DFT results

the gas-phase dissociative electron attachment e⁻ + MoCl(OH) → Mo(OH)⁻ + Cl by B2GP-PLYP-D3(BJ)//ωB97X-D3(BJ) (remark: not checked against measurements) → thermochemical threshold energy at 0 K 3.64 eV
reaction CoHF(g) → CoF(g) + H(g) by PBE0-D3(BJ)//ωB97X-D3(BJ) (remark: not checked against measurements; a ground state's spin is unsure) → bond dissociation energy at 0 K 2.90 eV
monoclinic ZrO2 [P21/c, No. 14], H_{i}-N_{O} complex, charge 0, on the O site with 3 Zr at 2.05 to 2.16 Å, atom: Zr with 6 O at 2.09 to 2.23 Å, 1 N at 2.13 Å and 1 H at 2.39 Å, 2.1 Å from the defect by r2SCAN ΔSCF (remark: such values missed their lab check, which had only other elements) → core-level Zr 3d binding-energy shift (relative to the perfect crystal) -0.24 eV, initial-state part of the Zr 3d shift (relative to the perfect crystal) -0.17 eV, final-state (screening) part of the Zr 3d shift (relative to the perfect crystal) -0.07 eV
HfO2 [P42/nmc], Be on Hf's site by DD-RSH-CAM (remark: this charge state isn't settled) → distance from the Be atom to its nearest neighbour, O (charge +2) 1.69 Å, displacement of the Be atom from the lattice site (charge +2) 0.90 Å, distance from the Be atom to its nearest neighbour, O (charge +1) 1.66 Å, displacement of the Be atom from the lattice site (charge +1) 0.68 Å, distance from the Be atom to its nearest neighbour, O (charge -2) 1.63 Å, displacement of the Be atom from the lattice site (charge -2) 0.97 Å